First-principles data

With DFT (r2SCAN), we obtain for B trapped at a vacancy of V in VC [Fm-3m] (B next to 4 C, host C displaced off the lattice sites, including the vacancy's formation, B taken from B2H6 with release of H2, removed V referred to the pure element) (remark: not checked against measurements; run without spin, though r2SCAN would give the crystal moments) an E_sol (no ZPE) of 3.80 eV and an E_sol (with ZPE) of 3.47 eV.
With optB88-vdW//rev-vdW-DF2, we obtain for PF3 on Ru/Si-terminated RuSi(110) (CsCl type) with 14.4 Si/nm² precoverage (in-plane cell area 0.97 nm²) (remark: the same calculation in rev-vdW-DF2 missed its lab check on clean surfaces; an adsorbed state may be short-lived) an adsorption energy (negative values indicate binding) of -0.30 eV.
Calculations on an O atom (of a hydroxyl; neighbours Ga at 1.99 Å (which has 5 O), Zn at 2.25 Å (4 O), In at 2.28 Å (6 O); H at 1.003 Å; 1.0 Å from the defect) at interstitial H (charge +1; as a hydroxyl; nearest metals Zn at 2.3 Å, In at 2.4 Å, Ga at 2.6 Å, In at 2.6 Å and Ga at 2.8 Å) in amorphous In-Ga-Zn oxide (In:Ga:Zn = 1:2:1) with LAK on r2SCAN geometries (remark: such values missed their lab check; a learned potential made the glass) yield a C_Q(¹⁷O) of -4.68 MHz and a quadrupole asymmetry parameter η of 0.58.
Calculations on gaseous Al(SiMe3)Cl2 (name: dichloro(trimethylsilyl)aluminium) with binary-encounter-Bethe (BEB) theory on G0W0 levels//ωB97X-D3(BJ) (remark: this method missed its lab check) yield a maximum total ionisation cross section by electron impact of 22.9 Å².
With DFT-LDA, we obtain for tetragonal (P42/nmc) Hf0.75Zr0.25O2 with Sc on 6.25% of the cation sites and compensating vacancies on 1.56% of the O sites (stress-free, one quasi-random Hf23Zr7Sc2O63 cell) (remark: the same calculation in r2SCAN+rVV10 missed its lab check) a ΔE vs. Pca2_1 of 30.3 meV per formula unit.
Calculations on the band of the free O-H stretch of hydrogen-bonded OH2 bonded to Mg (one mode per cell) at the reacting site before the step Mg-O-H* + Hf(NMe2)4 → Mg-O-Hf(NMe2)3* + HNMe2 (earlier: MgCp2 binds at O-H and loses Cp as CpH, then H2O replaces the grafted group's Cp with OH, releasing CpH) on α-cristobalite SiO2(101) slab bearing 4.9 single silanols (≡Si-OH) per square nanometer of surface (in-plane cell area of 1.6 nm²) with r2SCAN+rVV10 (remark: not checked against measurements; other bonds also changed, which the equation doesn't show) yield an I_IR per cell (E ⊥ surface) of 36 km/mol.
Calculations on a Zn atom (bonded to 4 O; 3.97 Å from the defect) at an O vacancy (charge 0; the missing O was bonded to 1 Ga and 2 Zn; nearest metals Zn at 1.6 Å, Zn at 1.6 Å, Ga at 1.6 Å, Zn at 3.3 Å and Zn at 3.4 Å) in amorphous oxide of Ga and Zn in the atomic ratio 1:2 with DFT (r2SCAN) (remark: such values missed their lab check; a learned potential made the glass) yield a QCC C_Q for Zn-67 of -27.4 MHz and a quadrupole asymmetry parameter η of 0.59.
With optB86b-vdW, we obtain for a bilayer of BiTeCl (Te-Bi-Cl from the bottom) on BiTeCl (Cl-Bi-Te from the bottom) sliding from AcB CaB to AcB AbC stacking (sites lettered from the bottom, anions in capitals) (remark: not checked against measurements) an in-plane lattice constant held at the single-layer value of 4.236 Å, a change in the electrostatic potential jump, upper minus lower vacuum of 84.4 mV, a switchable 2D polarization (half the absolute change in out-of-plane dipole moment per unit area) of 0.373 pC/m, a single-layer 2D elastic constant C11 of 30.7 N/m and a single-layer 2D elastic constant C12 of 7.8 N/m.
Calculations on gaseous Cr(CO)5(SMe2)⁺ (doublet, cation of: pentacarbonyl(dimethyl sulfide)chromium) with ωB97X-D3(BJ) yield a smallest chromium–carbon internuclear separation (central atom to ligand) of 1.933 Å, a longest Cr(center)–C(ligand) distance of 2.018 Å, a Cr–S interatomic distance of 2.373 Å, a narrowest C–Cr–C angle of 90 degrees, a θ_max(C–Cr–C) of 179 degrees and a C-Cr-S bond angle (min.) of 89 degrees.
With r2SCAN+rVV10//rev-vdW-DF2, we obtain for CH3CH(CH)NCHCNC(CH3)CH3(ads) on CoSi2(110) with Co/Si termination (remark: the same calculation in rev-vdW-DF2 missed its lab check) a formation energy E_f with respect to gaseous CH4, NH3 and H2 of 7.96 eV.
Calculations on gaseous Ni(dmamp)2 (name: bis(1-dimethylamino-2-methyl-2-propoxo)nickel) with G0W0@ωB97X-D3(BJ)//ωB97X-D3(BJ) (remark: not checked against measurements) yield a binding energy of occupied level 25, counted from the highest, with levels of like energy grouped of 17.9 eV, a binding energy of occupied level 26, counted from the highest, with levels of like energy grouped of 20.0 eV, a binding energy of occupied level 27, counted from the highest, with levels of like energy grouped of 21.9 eV, a binding energy of occupied level 28, counted from the highest, with levels of like energy grouped of 22.5 eV, a binding energy of occupied level 29, counted from the highest, with levels of like energy grouped of 23.0 eV and a binding energy of occupied level 30, counted from the highest, with levels of like energy grouped of 23.9 eV.
With r2SCAN ΔSCF, we obtain for an In atom (neighbours O at 2.03, 2.07, 2.15, 2.22 and 2.37 Å; nearest metal In at 3.24 Å; 2.33 Å from the defect) at an O vacancy (charge +2; the missing O was bonded to 3 In; nearest metals In at 2.3 Å, In at 2.7 Å, In at 2.8 Å, Zn at 2.9 Å and Zn at 3.0 Å) in amorphous oxide of In and Zn in the atomic ratio 2:1 (remark: not checked against measurements; a learned potential made the glass; includes a lasting rearrangement of the glass; without the cell's charged background, about 0.2 eV higher per unit of positive charge) an In 3d core-level shift (CLS) from the mean In binding energy in the pristine film of 0.21 eV.
Calculations on the etch step (*Ge)2Ge(OH)2 + HF(g) → (*Ge)GeF(OH)2 + *GeH (HF breaking the Ge-Ge back bond; once the site has reacted with 1 H2O) on Ge(111):H (1 H per top Ge) (simulation cell of 1.25 nm²) with r2SCAN+rVV10 (remark: this method missed its lab check on barriers; a higher saddle may lie on the way) yield an energy barrier from the adsorbed reactants to the transition state of 1.75 eV, a barrier height relative to the separated reactants of 1.13 eV and a reverse barrier of 1.26 eV.
Calculations on an ordered monolayer of the thiol C18H38S (R-SH → RS* + H*, R = octadecyl, H* on a surface anion) on bare tetragonal SrTiO3(001), SrO-ended (grafting density 4.95 molecules/nm², 3 per simulation cell) with optB88-vdW on rev-vdW-DF2 geometries (remark: not checked against measurements; protons moved, so the layer isn't quite the equation's product) yield a monolayer formation energy per molecule from the uncoated substrate and the vapor (negative values favorable) of -3.28 eV.
With optB88-vdW//rev-vdW-DF2, we obtain for the reaction Ir(C2H4)2(acac)* → Ir(CH3C(O)CC(CH3)O)(C2H4)2* + H* on Ir(111) precovered with 5.6 NH per nm² (1.61 nm² cell, acac: acetylacetonate) (remark: the same calculation in rev-vdW-DF2 missed its lab check on clean surfaces' barriers; the layer has a lower arrangement that the search missed; the layer rearranges into a higher form than its reference, and a lower one may exist; the search may have missed a lower arrangement of the layer) an E_a from the adsorbed reactant of 1.36 eV, an E_TS − E(gas-phase reactant) of -0.05 eV and a change in transition-state energy from the clean surface, with both energies relative to the gas of 1.65 eV.
With DFT (r2SCAN), we obtain for H at a vacancy trap on the Si sublattice of cobalt monosilicide (CoSi) [P213] (H coordination: 3 Co, incl. E_f(V_Si) vs. elemental Si, H source: H2 gas) (remark: not checked against measurements) an E_sol (no ZPE) of 2.23 eV and an E_sol (with ZPE) of 2.29 eV.
Calculations on gaseous Hf(NMe2)3(OiPr) (name: tris(dimethylamido)(isopropoxo)hafnium) with G0W0@ωB97X-D3(BJ)//ωB97X-D3(BJ) (remark: not checked against measurements) yield a binding energy of occupied level 1, counted from the highest, with levels of like energy grouped of 8.0 eV, a binding energy of occupied level 2, counted from the highest, with levels of like energy grouped of 8.2 eV, a binding energy of occupied level 3, counted from the highest, with levels of like energy grouped of 10.0 eV, a binding energy of occupied level 4, counted from the highest, with levels of like energy grouped of 11.0 eV, a binding energy of occupied level 5, counted from the highest, with levels of like energy grouped of 12.8 eV and a binding energy of occupied level 6, counted from the highest, with levels of like energy grouped of 13.5 eV.
Calculations on a Ga atom (bonded to 4 O; to 5 O without the defect; 1.96 Å from the defect) at an O vacancy (charge 0; the missing O was bonded to 3 Ga; nearest metals Ga at 1.4 Å, Ga at 1.6 Å, Ga at 2.0 Å, Zn at 3.4 Å and Ga at 3.5 Å) in amorphous Ga-Zn oxide (Ga:Zn = 2:1) with LAK on r2SCAN geometries (remark: such values missed their lab check; a learned potential made the glass) yield a NQCC C_Q for Ga-71 of 37.4 MHz.
Calculations on the gas-phase silylation reaction RhCl(PF3)2 + SiHCl3 → Rh(SiCl3)(PF3)2 + HCl with PBE0-D3(BJ)//ωB97X-D3(BJ) (remark: not checked against measurements) yield a relative enthalpy ΔH of the singlet TS in step 1 of 2 at 298 K (separated reactants as zero) of -61.4 kJ/mol.
Calculations on the reaction in water in which the HO2⁻ anion oxidizes the Si–H bond of SiH(OH)2-H (1 M etchant, +3 explicit H2O, multi-step oxidation) with ωB97M-V/C-PCM//B3LYP-D4 (remark: this method missed its lab check; probably too high, as this functional overestimates saddles with a long O-O bond) yield a Gibbs energy at 25 °C of the second activated complex (formation of H–O, scission of Si–H and O–O, transfer of hydrogen) taking the separated reactants as zero of 43.5 kJ/mol.
Calculations on polar orthorhombic (Pca21) HfO2 with Si on 3.12% of the cation sites and Ti on 3.12% of the cation sites (stress-free, one quasi-random Hf30SiTiO64 cell, uniform polarization reversal through the tetragonal structure) with DFT-LDA (remark: not checked against measurements; the tetragonal structure is distorted) yield a switching barrier E_b of 53.6 meV per formula unit, an energy of the polarization-reversed state with respect to the starting state, for a fixed dopant arrangement of 4.2 meV per formula unit and a ferroelectric polarization P_s along c, half of the total reversal 2P_s of 53.1 μC cm⁻².
Calculations on the reaction H2O* + F* → HF* + OH* on Mo(321) precovered with 10.8 F per nm² (1.11 nm² cell) with r2SCAN+rVV10//rev-vdW-DF2 (remark: the same calculation in rev-vdW-DF2 missed its lab check on clean surfaces' barriers; it binds differently on the clean surface) yield a change in transition-state energy from the clean surface, with both energies relative to the gas of 1.35 eV.
With transition-state theory with Eckart tunneling on ωB97M-V//ωB97X-D3(BJ), we obtain for TiI4 + CH3CH2OH → Ti(CH3CH2O)I3 + HI (gas-phase protonolysis) (remark: this method missed its lab check on rates) a base-10 logarithm of the limiting high-pressure rate constant k_∞ in cm³ molecule⁻¹ s⁻¹ at 100 °C of -16.4, a base-10 logarithm of the limiting high-pressure rate constant k_∞ in cm³ molecule⁻¹ s⁻¹ at 200 °C of -16.0, a base-10 logarithm of the limiting high-pressure rate constant k_∞ in cm³ molecule⁻¹ s⁻¹ at 300 °C of -15.7 and a base-10 logarithm of the limiting high-pressure rate constant k_∞ in cm³ molecule⁻¹ s⁻¹ at 400 °C of -15.4.
Calculations on an ordered monolayer of the thiol C6H5F9S (R-SH → RS* + ½ H2, R = 1H,1H,2H,2H-perfluorohexyl) on pristine Al(111) with r2SCAN+rVV10 on rev-vdW-DF2 geometries (remark: this kind of calculation missed its lab check) yield a packing density with the lowest energy per molecule among 2.42, 2.9 and 3.63 of 3.63 molecules/nm².
With r2SCAN+rVV10//rev-vdW-DF2, we obtain for the reaction CH3* → CH2* + H* on Al-terminated γ-TiAl(110) precovered with 10.2 CH3 per nm² (1.37 nm² cell) (remark: the same calculation in rev-vdW-DF2 missed its lab check on clean surfaces' barriers; the surface itself rearranges; the layer rearranges into a lower form than its reference; the layer has a lower arrangement that the search missed; counts from the reactant's rearranged layer; the top may be too high, as its layer is in a higher form than the reactant's; may include a further rebuilding of the surface; the slab's lower magnetic state isn't used) an E_a from the adsorbed reactant of 0.37 eV and a reverse barrier referenced to the products adsorbed separately of 1.63 eV.
With optB88-vdW//rev-vdW-DF2, we obtain for the reaction HCOOH* → HCOO* + H* on Ru(0001) precovered with 5.9 CH3 per nm² (1.02 nm² cell) (remark: the same calculation in rev-vdW-DF2 missed its lab check on clean surfaces' barriers; any barrier to entering the layer is left out) an E_TS − E(gas-phase reactant) of -0.72 eV.
Calculations on an F atom (in C5HF6O2; bonded to C; one of 6 alike) of reacted hexafluoroacetylacetone (enol) (split into C5HF6O2 (on Hf) and H (on O)) on aminated monoclinic HfO2(001), with 3.8 bridging NH2 and 3.8 bridging OH per nm² (coverage 0.95 per nm²) with r2SCAN+rVV10 (remark: the surface is metastable, as it has a lower form; other products may be lower) yield a length of the F–C bond of 1.34 Å and a z coordinate relative to the highest non-hydrogen atom of the slab without adsorbate of 5.4 Å.
Calculations on a F interstitial next to a C interstitial in silicon (Si) (net spin moment: 1 μB for charge 0, 0 μB for charge -1) with hybrid DFT (HSE06) (remark: such values missed their lab check) yield a Franck–Condon relaxation energy in charge state 0 after a vertical transition from charge state -1 of 0.10 eV, a Huang–Rhys factor in charge state 0, starting from the geometry of charge state -1 of 3.0, an effective phonon energy at charge 0, 0/-1 configuration coordinate of 35 meV, a Franck–Condon relaxation energy in charge state -1 after a vertical transition from charge state 0 of 0.11 eV, a Huang–Rhys factor in charge state -1, starting from the geometry of charge state 0 of 2.9 and an effective phonon energy at charge -1, 0/-1 configuration coordinate of 37 meV.
With LAK on r2SCAN geometries, we obtain for an O atom (bonded to 1 In and 2 Ga; 2.66 Å from the defect) at interstitial H (charge -1; as H on metal; nearest metals Ga at 1.5 Å, In at 2.2 Å, Ga at 2.7 Å, Ga at 3.1 Å and Ga at 3.2 Å) in amorphous oxide of In and Ga in the atomic ratio 1:5 (remark: such values missed their lab check; a learned potential made the glass; usually not the lowest form at this charge) a C_Q(¹⁷O) of 4.45 MHz.
With RPBE on rescaled r2SCAN geometries, we obtain for He at a vacancy trap on the Nb sublattice of niobium trialuminide (NbAl3) [I4/mmm] (remark: not checked against measurements) a log10 of the vacancy-to-host-atom ratio at which half of the helium is trapped at 100 °C of -38.2, a log10 of the vacancy-to-host-atom ratio at which half of the helium is trapped at 400 °C of -21.5 and a log10 of the vacancy-to-host-atom ratio at which half of the helium is trapped at 800 °C of -13.7.
Calculations on interstitial H near the interface of nitrided SiO2 on Si(110) (5.1 Å deep into amorphous SiO2 (interface 2), Q = +1 bonded to 1 O, Q = -1 bonded to 1 Si, Fermi level at the Si valence band maximum, with respect to H2 molecules) with hybrid DFT (HSE06) (remark: one site in one model; not checked against measurements) yield a formation energy (q = 0) of 2.30 eV.
Calculations on the gas-phase ligand exchange Ir(acac)(cod) + Al(CH3)2Cl → Ir(cod)Cl + Al(acac)(CH3)2 (acac: acetylacetonate, cod: 1,5-cyclooctadiene) with r2SCAN-D4//ωB97X-D3(BJ) (remark: not checked against measurements) yield an enthalpy change from reactants to products at 298 K of -27.1 kJ/mol.